Calculated properties

crystal & symmetry & system & method & remark & result \\
\hline
Mg4VO5 & I4/m & (001) surface, 6.4 Å film & N12-SX & not the ground state & largest single-site spin moment (m_max) 2.621 μ_B \\
Fe₄NbHf₅ (101) & P4/mmm, tetragonal & 6.1 Å slab & HSE06 & - & calculated band-gap energy 0.0 eV \\
SrCaGa4O8 & Imm2 & neutral O interstitial, 28-atom cell & r2SCAN+rVV10 & - & calculated largest Eg near the Fermi energy 3.183 eV; calculated ε(lowest unoccupied) − ε(highest occupied) 3.183 eV \\
WAs₂ (010) & C2/m, monoclinic & 9.9 Å slab & LDA & - & density of states within about 0.2 eV of the Fermi energy 0.454 states/eV per atom \\
InBi₂Se₄Cl & C2/m, monoclinic & neutral V_Se defect (next to 2 Bi and 1 In), simulation box of 24 atoms & DD-RSH-CAM & doubtful & calculated largest Eg near the Fermi energy 1.250 eV; calculated ε(lowest unoccupied) − ε(highest occupied) 1.250 eV \\
Sc₈As₃PSb₄ & I4/mmm, tetragonal & - & PBEsol & - & density of states within about 0.4 eV of the Fermi energy 0.173 states/eV per atom; polycrystalline shear modulus in the Voigt-Reuss-Hill approximation 45.55 GPa; VRH-averaged elastic modulus E 115.2 GPa; highest Γ-point phonon frequency of the simulation cell 290.1 cm⁻¹; E_mix (ref. Sc₂AsSb and Sc₂PSb, both P4/mmm) -0.613 meV/atom; νH 0.264 \\
Ni₄NbP₂ & P4₂/mnm, tetragonal & - & r2SCAN & - & density of states within about 0.4 eV of the Fermi energy 0.654 states/eV per atom \\
Zn₆S₃Se₂Te & P3m1, trigonal & neutral Oᵢ defect, 36-site supercell, all Δμ = 0 relative to the elemental phases & r2SCAN & - & defect formation energy 0.0 eV \\